At the HISS level, one added water molecule (whole or as two hydroxyls) in amorphous In-Ga-Zn oxide (In:Ga:Zn = 5:1:6) (at a site beside a void where it rests at charge 0 as two hydroxyls, with O bonded to Zn at 2.06 Å, In at 2.23 Å, In at 2.42 Å, and O bonded to Zn at 1.93 Å, Zn at 1.98 Å, Zn at 2.13 Å) (remark: a learned potential made the glass; not checked against measurements, and a related check on crystals missed; one site in one model) shows an E_2OH − E_molecule of -1.19 eV.

At the DD-PBE0 level, a single H2O inserted as an intact molecule or an OH pair into a low-density (5.24 g/cm³) a-InGaZnO₄ model (at a site beside a void where it rests at charge 0 as two hydroxyls, with O bonded to In at 2.06 Å, In at 2.09 Å, and O bonded to Zn at 2.02 Å, In at 2.33 Å, In at 2.38 Å) (remark: a learned potential made the glass; not checked against measurements, and a related check on crystals missed; one site in one model) shows an E_2OH − E_molecule of -0.49 eV.

According to HISS, one added water molecule (whole or as two hydroxyls) in amorphous In-Ga-Zn oxide (In:Ga:Zn = 1:2:1) (at a site beside a void where it rests at charge 0 as two hydroxyls, with O bonded to Ga at 1.88 Å, Ga at 1.90 Å, and O bonded to Ga at 1.98 Å, Ga at 2.00 Å) (remark: a learned potential made the glass; not checked against measurements, and a related check on crystals missed; one site in one model) has an E_2OH − E_molecule of -0.60 eV.

At the HISS level, one extra H2O molecule (intact or dissociated into two OH groups) in amorphous In-Ga-Zn-O (In:Ga:Zn = 3:1:1) (at a site beside a void where it rests at charge 0 as two hydroxyls, with O bonded to In at 2.20 Å, In at 2.21 Å, In at 2.42 Å, and O bonded to Ga at 1.88 Å, In at 2.16 Å) (remark: a learned potential made the glass; not checked against measurements, and a related check on crystals missed; one site in one model) shows an E_2OH − E_molecule of -1.17 eV.

According to HSE06 hybrid DFT, a-Ga₂O₃ containing one excess H2O as molecular water or two hydroxyls (at a site beside a void where it rests at charge 0 as two hydroxyls, with O bonded to Ga at 1.92 Å, Ga at 1.94 Å, and O bonded to Ga at 1.88 Å, Ga at 1.95 Å) (remark: a learned potential made the glass; not checked against measurements, and a related check on crystals missed; one site in one model) has an E_2OH − E_molecule of -0.65 eV.

At the DD-PBE0 level, one added water molecule (whole or as two hydroxyls) in amorphous In-Ga-Zn oxide (In:Ga:Zn = 1:1:4) (at a site beside a void where it rests at charge 0 as two hydroxyls, with O bonded to Ga at 1.88 Å, Zn at 2.04 Å, Zn at 2.30 Å, and O bonded to Zn at 1.93 Å, Zn at 1.99 Å) (remark: a learned potential made the glass; not checked against measurements, and a related check on crystals missed; one site in one model) shows an E_2OH − E_molecule of -0.18 eV.

According to HSE06 (relaxed in HSE06), one added water molecule (whole or as two hydroxyls) in amorphous In-Ga-Zn oxide (In:Ga:Zn = 2:1:3) (at a site beside a void where it rests at charge 0 as two hydroxyls, with O bonded to Zn at 2.08 Å, In at 2.20 Å, In at 2.30 Å, and O bonded to Zn at 2.00 Å, Zn at 2.01 Å, Zn at 2.31 Å) (remark: a learned potential made the glass; not checked against measurements, and a related check on crystals missed; one site in one model; includes a lasting rearrangement of the glass) has an E_2OH − E_molecule of -0.47 eV.

At the DD-PBE0 level, one added water molecule (whole or as two hydroxyls) in amorphous Ga-Zn oxide (Ga:Zn = 1:5) (at a site beside a void where it rests at charge 0 as two hydroxyls, with O bonded to Ga at 1.83 Å, Zn at 1.89 Å, and O bonded to Zn at 1.97 Å, Zn at 2.07 Å) (remark: a learned potential made the glass; not checked against measurements, and a related check on crystals missed; one site in one model; includes a lasting rearrangement of the glass) shows an E_2OH − E_molecule of -0.06 eV.

At the r2SCAN meta-GGA level, one extra H2O molecule (intact or dissociated into two OH groups) in amorphous In-Ga-Zn-O (In:Ga:Zn = 1:3:6) (at a site beside a void where it rests at charge 0 as two hydroxyls, with O bonded to Ga at 1.86 Å, Ga at 1.90 Å, and O bonded to Zn at 1.97 Å, Zn at 2.04 Å, Zn at 2.07 Å) (remark: a learned potential made the glass; not checked against measurements, and a related check on crystals missed; one site in one model) shows an E_2OH − E_molecule of -1.11 eV.

According to DD-PBE0, one extra H2O molecule (intact or dissociated into two OH groups) in amorphous In-Ga-Zn-O (In:Ga:Zn = 2:1:2) (at a site beside a void where it rests at charge 0 as two hydroxyls, with O bonded to Ga at 2.10 Å, Zn at 2.19 Å, In at 2.28 Å, and O bonded to Ga at 1.92 Å, Zn at 2.20 Å, In at 2.22 Å) (remark: a learned potential made the glass; not checked against measurements, and a related check on crystals missed; one site in one model) has an E_2OH − E_molecule of 0.06 eV.

According to HSE06 hybrid DFT, one extra H2O molecule (intact or dissociated into two OH groups) in amorphous In-Ga-Zn-O (In:Ga:Zn = 1:3:2) (at a site beside a void where it rests at charge 0 as two hydroxyls, with O bonded to Zn at 2.09 Å, In at 2.27 Å, In at 2.31 Å, and O bonded to Ga at 2.00 Å, Ga at 2.05 Å) (remark: a learned potential made the glass; not checked against measurements, and a related check on crystals missed; one site in one model) has an E_2OH − E_molecule of -0.07 eV.

At the HSE06 hybrid DFT level, one extra H2O molecule (intact or dissociated into two OH groups) in amorphous In-Ga-Zn-O (In:Ga:Zn = 3:1:2) (at a site beside a void where it rests at charge 0 as two hydroxyls, with O bonded to Ga at 2.10 Å, In at 2.31 Å, In at 2.42 Å, and O bonded to Ga at 1.93 Å, In at 2.12 Å, Zn at 2.40 Å) (remark: a learned potential made the glass; not checked against measurements, and a related check on crystals missed; one site in one model; includes a lasting rearrangement of the glass) shows an E_2OH − E_molecule of -0.82 eV.

At the r2SCAN meta-GGA level, one extra H2O molecule (intact or dissociated into two OH groups) in amorphous In-Ga-Zn-O (In:Ga:Zn = 5:1:3) (at a site beside a void where it rests at charge 0 as two hydroxyls, with O bonded to In at 2.09 Å, In at 2.21 Å, and O bonded to Zn at 2.06 Å, In at 2.16 Å, In at 2.45 Å) (remark: a learned potential made the glass; not checked against measurements, and a related check on crystals missed; one site in one model; includes a lasting rearrangement of the glass) shows an E_2OH − E_molecule of -1.03 eV.

At the r2SCAN meta-GGA level, one added water molecule (whole or as two hydroxyls) in amorphous In-Ga-Zn oxide (In:Ga:Zn = 1:4:1) (at a site beside a void where it rests at charge 0 as two hydroxyls, with O bonded to Ga at 1.90 Å, Zn at 2.08 Å, In at 2.38 Å, and O bonded to Zn at 1.96 Å, Zn at 2.11 Å, In at 2.28 Å) (remark: a learned potential made the glass; not checked against measurements, and a related check on crystals missed; one site in one model; includes a lasting rearrangement of the glass) shows an E_2OH − E_molecule of -0.11 eV.

According to r2SCAN meta-GGA, a-In₂O₃ containing one excess H2O as molecular water or two hydroxyls (average over sites adjacent to voids) (remark: a learned potential made the glass; not checked against measurements, and a related check on crystals missed) has an E_2OH − E_molecule of -0.68 eV.

According to HSE06 (relaxed in HSE06), one added water molecule (whole or as two hydroxyls) in amorphous In-Ga-Zn oxide (In:Ga:Zn = 2:1:1) (at a site beside a void where it rests at charge 0 as two hydroxyls, with O bonded to In at 2.15 Å, In at 2.18 Å, In at 2.45 Å, and O bonded to Zn at 1.95 Å, In at 2.11 Å) (remark: a learned potential made the glass; not checked against measurements, and a related check on crystals missed; one site in one model) has an E_2OH − E_molecule of -0.33 eV.